compound  symmetry  system  theory  remark  M_tot per cell [μ_B]  largest local magnetic moment (spin contribution) [μ_B]
W3MoS8  P-6m2  Ta substituting for W (site 1 of 2), 11.1% Ta  PBE+D3(BJ)  doubtful  0.121  0.020
ordered Ge0.75Si0.25  Cm, No. 8  neutral vacant germanium site (Va_Ge) (site 6 of 9), supercell of 36 atoms  LDA  doubtful  0.238  0.035
ordered Ge0.5Si2.5N4  I-4, No. 82  neutral vacant nitrogen site (Va_N) (next to 1 Ge and 2 Si), supercell of 28 atoms  r2SCAN  -  1  0.178
CsCNS  Pnma, No. 62  substitutional boron on the carbon site (B_C), 1 of 8 replaced  PW91  -  1  0.520
cesium iodate  R3m, No. 160  substitutional phosphorus on the oxygen site (P_O), 1 of 27 replaced  r2SCAN+D4  -  1  0.408
Li2MgMn3O8  R-3m  neutral Mn vacancy, 28-atom cell  PBE  -  11  2.333
InAl2N3  P3m1, No. 156  neutral vacant aluminum site (Va_Al) (site 4 of 4), supercell of 48 atoms  WC  doubtful: the moment doesn't fit the electron count, so bands are partly filled on this k-mesh  2.083  0.210
ordered Mg0.25Zn0.75O  P-4m2, No. 115  substitutional phosphorus on the oxygen site (P_O) (next to 4 Zn), 1 of 16 replaced  revPBE+D3(BJ)  doubtful  0.333  0.158